hydroxylated (101) face of α-cristobalite (SiO2) bearing 4.9 Q³ silanols per nm², etch step (*O)3Si(NH2) + HF(g) + H2O(g) → (*O)3SiF + H2O(g) + NH3(g) (HF replacing NH2, with H2O as the proton's relay), supercell cross-section 1.63 nm² by transition-state theory on RPBE//r2SCAN+rVV10 (remark: r2SCAN+rVV10 missed its lab check on barriers; the products lie above the transition state) → common logarithm of the rate coefficient in s⁻¹ for crossing the barrier from the adsorbed state at 25 °C -3.1, common logarithm of the rate coefficient in s⁻¹ for crossing the barrier from the adsorbed state at 250 °C 3.0, common logarithm of the rate coefficient in s⁻¹ for crossing the barrier from the adsorbed state at 600 °C 6.2
Rh(111) clean surface, reaction NMe2* + H* → HNMe2 (ligand's removal by adsorbed hydrogen; following HNMe2 → NMe2* + H*), periodic surface cell, 0.99 nm² by transition-state theory on rev-vdW-DF2//r2SCAN+rVV10 (remark: not checked against measurements; a higher saddle may lie on the way; its electronic state is in doubt; r2SCAN+rVV10's magnetism here may be an artefact; the products lie above the transition state) → log10 of the rate constant in s⁻¹ at 100 °C 0.0, log10 of the rate constant in s⁻¹ at 200 °C 3.0, log10 of the rate constant in s⁻¹ at 300 °C 5.0, log10 of the rate constant in s⁻¹ at 400 °C 6.4
beta-Si3N4 (0001) surface, 6.0 NH2/nm² + 6.0 NH/nm², reaction N-H* + Hf(OMe)4 → N-Hf(OMe)3* + MeOH (first ligand exchange), periodic surface cell, 1.50 nm² by transition-state theory on ωB97M-V//r2SCAN+rVV10 (remark: r2SCAN+rVV10 missed its lab check on barriers; the products lie above the transition state) → log10 of the rate coefficient in s⁻¹ for crossing the barrier out of the adsorbed state at 100 °C 2.5, log10 of the rate coefficient in s⁻¹ for crossing the barrier out of the adsorbed state at 200 °C 4.7, log10 of the rate coefficient in s⁻¹ for crossing the barrier out of the adsorbed state at 300 °C 6.1, log10 of the rate coefficient in s⁻¹ for crossing the barrier out of the adsorbed state at 400 °C 7.1
clean Si(001)-(2×1), reaction AsH2C(CH3)3(g) → AsHC(CH3)3* + H* (dissociative adsorption) at the two atoms of one dimer (bare Si and bare Si), periodic surface cell, 2.36 nm² by transition-state theory on RPBE//r2SCAN+rVV10 (remark: r2SCAN+rVV10 missed its lab check on barriers) → log10 of the rate coefficient in s⁻¹ for crossing the barrier out of the adsorbed state at 400 °C 9.1, log10 of the rate coefficient in s⁻¹ for crossing the barrier out of the adsorbed state at 600 °C 10.0, log10 of the rate coefficient in s⁻¹ for crossing the barrier out of the adsorbed state at 800 °C 10.6, log10 of the rate coefficient in s⁻¹ for crossing the barrier out of the adsorbed state at 1000 °C 10.9
clean Si0.5Ge0.5(001)-(2×1) surface, pseudomorphically strained to Si (−2.0% strain), reaction SiH2Cl2(g) → SiHCl2* + H* (dissociative adsorption; SiHCl2 goes to the Si atom and H to the Ge atom) at the two atoms of one dimer (bare Si and bare Ge), periodic surface cell, 2.36 nm² by transition-state theory on HSE06-D3(BJ)//r2SCAN+rVV10 (remark: r2SCAN+rVV10 missed its lab check on barriers; one random arrangement of the alloy) → log10 of the rate coefficient in s⁻¹ for crossing the barrier out of the adsorbed state at 800 °C 9.9, log10 of the rate coefficient in s⁻¹ for crossing the barrier out of the adsorbed state at 1000 °C 10.2
m-HfO2(001), clean surface, etch step *OH + *OH → *O + H2O(g) (H2O forming from OH and a neighbouring OH; once the site has reacted with 2 HBr), 1.06 nm^2 surface supercell by transition-state theory on HSE06-D3(BJ)//r2SCAN+rVV10 (remark: not checked against measurements; the initial surface may have a lower form; the products lie above the transition state; the surface is metastable, as it has a lower form) → log10 of the rate constant for crossing the barrier (in s⁻¹) at 25 °C -9.7, log10 of the rate constant for crossing the barrier (in s⁻¹) at 250 °C 0.0, log10 of the rate constant for crossing the barrier (in s⁻¹) at 600 °C 5.2
GaAs(110), with one OH on each top Ga and one H on each top As, etch step *Ga + *OH + HI(g) → *Ga-I + H2O(g) (HI turning OH into H2O), 1.35 nm^2 surface supercell by transition-state theory on r2SCAN+rVV10 (remark: not checked against measurements; a higher saddle may lie on the way; the saddle covers only a later part of the step; the surface is metastable, as it has a lower form) → log10(k [s⁻¹]) from the initial minimum at 25 °C 10.4, log10(k [s⁻¹]) from the initial minimum at 250 °C 11.2, log10(k [s⁻¹]) from the initial minimum at 600 °C 11.6
GaN(0001), with OH on three in four of the top Ga atoms and H2O on the rest, reaction O-H* + HfCl4 → O-HfCl3* + HCl (first ligand exchange), periodic surface cell, 1.05 nm² by transition-state theory on RPBE//r2SCAN+rVV10 (remark: r2SCAN+rVV10 missed its lab check on barriers; other bonds change too; the polar slab has an unscreened field) → log10 of the rate coefficient in s⁻¹ for crossing the barrier out of the adsorbed state at 100 °C 1.8
2×1-reconstructed Si(001), otherwise H-terminated, reaction Cl* + H* → HCl(g) (recombinative desorption) at the two atoms of one dimer (Si-Cl and Sn-H), periodic surface cell, 2.36 nm² by transition-state theory on rev-vdW-DF2//r2SCAN+rVV10 (remark: r2SCAN+rVV10 missed its lab check on barriers; the products lie above the transition state) → log10 of the rate constant in s⁻¹ at 400 °C 0.1, log10 of the rate constant in s⁻¹ at 600 °C 3.1, log10 of the rate constant in s⁻¹ at 800 °C 5.0, log10 of the rate constant in s⁻¹ at 1000 °C 6.3
F-covered Mo(110) (0.9 F atoms per nm² on the terrace), etch step *MoOF2 + *F → MoOF3(g) (the Mo is an adatom, and takes F from the terrace), 1.12 nm^2 surface supercell by transition-state theory on rev-vdW-DF2//r2SCAN+rVV10 (remark: not checked against measurements; the products lie above the transition state) → log10 of the rate constant for crossing the barrier (in s⁻¹) at 25 °C 4.6, log10 of the rate constant for crossing the barrier (in s⁻¹) at 250 °C 8.0, log10 of the rate constant for crossing the barrier (in s⁻¹) at 600 °C 9.8
hydroxylated monoclinic-phase ZrO2 (-111), bridging OH site density 4.5 per nm², reaction O-H* + O-Hf(NEtMe)3* → (O)2Hf(NEtMe)2* + HNEtMe (later ligand exchange; following O-H* + Hf(NEtMe)4 → O-Hf(NEtMe)3* + HNEtMe; the grafted Hf is bonded to two O of the surface), periodic surface cell, 1.33 nm² by transition-state theory on ωB97M-V//r2SCAN+rVV10 (remark: r2SCAN+rVV10 missed its lab check on barriers; the products lie above the transition state) → log10 of the rate constant in s⁻¹ at 100 °C -3.3, log10 of the rate constant in s⁻¹ at 200 °C 0.2, log10 of the rate constant in s⁻¹ at 300 °C 2.5, log10 of the rate constant in s⁻¹ at 400 °C 4.1
OH-terminated α-Al2O3(0001) with a bridging-OH coverage of 15.3 per nm², reaction O-H* + AlBr3 → O-AlBr2* + HBr (first ligand exchange), periodic surface cell, 1.37 nm² by transition-state theory on r2SCAN+rVV10 (remark: this method missed its lab check on barriers; the products lie above the transition state) → log10 of the rate coefficient in s⁻¹ for crossing the barrier out of the adsorbed state at 100 °C -0.9, log10 of the rate coefficient in s⁻¹ for crossing the barrier out of the adsorbed state at 200 °C 2.1, log10 of the rate coefficient in s⁻¹ for crossing the barrier out of the adsorbed state at 300 °C 4.0, log10 of the rate coefficient in s⁻¹ for crossing the barrier out of the adsorbed state at 400 °C 5.4
4H-SiC (000-1) surface with all dangling bonds capped by H, reaction SiH2(g) + H* → SiH3* (insertion in a surface bond) at a surface C atom, periodic surface cell, 0.98 nm² by transition-state theory on rev-vdW-DF2//r2SCAN+rVV10 (remark: not checked against measurements) → log10 of the rate coefficient in s⁻¹ for crossing the barrier out of the adsorbed state at 1100 °C 10.2, log10 of the rate coefficient in s⁻¹ for crossing the barrier out of the adsorbed state at 1350 °C 10.5
clean Si(001)-(2×1), reaction Si2H6(g) → Si2H5* + H* (dissociative adsorption; Si2H5 goes to the P atom and H to the Si atom) at the two atoms of one dimer (bare Si and bare P), periodic surface cell, 2.36 nm² by transition-state theory on r2SCAN+rVV10 (remark: this method missed its lab check on barriers) → log10 of the rate coefficient in s⁻¹ for crossing the barrier out of the adsorbed state at 800 °C 9.3, log10 of the rate coefficient in s⁻¹ for crossing the barrier out of the adsorbed state at 1000 °C 9.7
(100) ScF3 at the fivefold site, ligand transfer F* + BCl3 → Cl* + BFCl2, which hands Cl to a top Sc atom (originally bonded to 5 F), 1.62 nm^2 surface supercell by transition-state theory on r2SCAN+rVV10 (remark: this method missed its lab check on barriers; a higher saddle may lie on the way; a lower path may exist; the products lie above the transition state; the saddle covers only a later part of the step) → log10 of the unimolecular rate constant in s⁻¹ at 150 °C, adsorbed state to transition state 10.2, log10 of the unimolecular rate constant in s⁻¹ at 250 °C, adsorbed state to transition state 10.8, log10 of the unimolecular rate constant in s⁻¹ at 350 °C, adsorbed state to transition state 11.2
otherwise uncovered (10-10) surface of Al0.5Ga0.5N, reaction H* + H* → H2(g) (recombinative desorption) at two bonded surface atoms (Ga-H and N-H), periodic surface cell, 1.27 nm² by transition-state theory on RPBE//r2SCAN+rVV10 (remark: r2SCAN+rVV10 missed its lab check on barriers; one random arrangement of the alloy) → log10 of the rate constant in s⁻¹ at 700 °C 1.6, log10 of the rate constant in s⁻¹ at 900 °C 3.6, log10 of the rate constant in s⁻¹ at 1100 °C 5.1
H-covered diamond(111), reaction H* + H* → H2(g) (recombinative desorption) at two neighbouring top atoms (C-H and C-H), 0.88 nm² cell by transition-state theory on rev-vdW-DF2//r2SCAN+rVV10 (remark: r2SCAN+rVV10 missed its lab check on barriers; a spin crossing wasn't calculated; its electronic state is in doubt) → log₁₀(k/s⁻¹) for barrier crossing at 700 °C -5.1, log₁₀(k/s⁻¹) for barrier crossing at 900 °C -1.6, log₁₀(k/s⁻¹) for barrier crossing at 1100 °C 0.8
W(110) with 8.0 F per nm² on its terrace, etch step *WO2F + *F → WO2F2(g) (the W is an adatom, and takes F from the terrace), 1.13 nm² cell by transition-state theory on RPBE//r2SCAN+rVV10 (remark: not checked against measurements; the products lie above the transition state; the saddle may be that of another motion) → log10(k [s⁻¹]) from the initial minimum at 25 °C 10.2, log10(k [s⁻¹]) from the initial minimum at 250 °C 11.4, log10(k [s⁻¹]) from the initial minimum at 600 °C 12.0
otherwise H-covered Si(001)-2×1, with one As atom just under the site, reaction Ge2H6(g) → GeH3* + GeH3* (dissociative adsorption) at the two atoms of one dimer (bare Si and bare Si), 2.36 nm² cell by transition-state theory on r2SCAN+rVV10 (remark: this method missed its lab check on barriers) → log10 of the rate coefficient in s⁻¹ for crossing the barrier out of the adsorbed state at 800 °C 9.4, log10 of the rate coefficient in s⁻¹ for crossing the barrier out of the adsorbed state at 1000 °C 9.9
otherwise uncovered (110) surface of In0.5Ga0.5P, reaction H* + H* → H2(g) (recombinative desorption) at two bonded surface atoms (Ga-H and P-H), periodic surface cell, 1.36 nm² by transition-state theory on RPBE//r2SCAN+rVV10 (remark: r2SCAN+rVV10 missed its lab check on barriers; a higher saddle may lie on the way; one random arrangement of the alloy) → log10 of the rate constant in s⁻¹ at 400 °C 2.4, log10 of the rate constant in s⁻¹ at 550 °C 4.4, log10 of the rate constant in s⁻¹ at 700 °C 5.8
fluorine-passivated β-Ga2O3(010) with 11.6 fluorine atoms per nm², ligand transfer F* + GaCl3 → Cl* + GaFCl2, which hands Cl to a top Ga atom (originally bonded to 3 F and 2 O), 1.37 nm^2 surface supercell by transition-state theory on HSE06-D3(BJ)//r2SCAN+rVV10 (remark: r2SCAN+rVV10 missed its lab check on barriers; a higher saddle may lie on the way; a lower path may exist; the products lie above the transition state; the surface is metastable, as it has a lower form) → log10 of the unimolecular rate constant in s⁻¹ at 150 °C, adsorbed state to transition state 3.6, log10 of the unimolecular rate constant in s⁻¹ at 250 °C, adsorbed state to transition state 5.4, log10 of the unimolecular rate constant in s⁻¹ at 350 °C, adsorbed state to transition state 6.7
bare Ru(0001), reaction NMe2* + H* → HNMe2 (ligand's removal by adsorbed hydrogen; following HNMe2 → NMe2* + H*), 1.01 nm² cell by transition-state theory on rev-vdW-DF2//r2SCAN+rVV10 (remark: not checked against measurements; the products lie above the transition state) → log10 of the rate constant in s⁻¹ at 100 °C -3.6, log10 of the rate constant in s⁻¹ at 200 °C 0.2, log10 of the rate constant in s⁻¹ at 300 °C 2.6, log10 of the rate constant in s⁻¹ at 400 °C 4.3
F-covered Ti(0001) (3.4 F atoms per nm² on the terrace), etch step *TiF2 + *F → TiF3(g) (the Ti is an adatom, and takes F from the terrace), 1.19 nm^2 surface supercell by transition-state theory on r2SCAN+rVV10 (remark: not checked against measurements; a higher saddle may lie on the way; r2SCAN+rVV10's magnetism here may be an artefact; the products lie above the transition state; the saddle may be that of another motion) → log10 of the rate constant for crossing the barrier (in s⁻¹) at 25 °C 2.8, log10 of the rate constant for crossing the barrier (in s⁻¹) at 250 °C 7.3, log10 of the rate constant for crossing the barrier (in s⁻¹) at 600 °C 9.7
Ge(100)-(2×1), with one Cl on each dimer atom, etch step (*Ge)GeCl3 + *Ge-Cl → *Ge-*Ge + GeCl4(g), where the two that stay were already bonded before the step (GeCl4 leaving, with a neighbour's Cl; once the site has reacted with 2 HCl), 1.28 nm² cell by transition-state theory on HSE06-D3(BJ)//r2SCAN+rVV10 with a ωB97M-V cluster correction (remark: r2SCAN+rVV10 missed its lab check on barriers; includes the strain of a crowded layer) → log10 of the rate constant for crossing the barrier (in s⁻¹) at 25 °C -14.7, log10 of the rate constant for crossing the barrier (in s⁻¹) at 250 °C -2.6, log10 of the rate constant for crossing the barrier (in s⁻¹) at 600 °C 3.9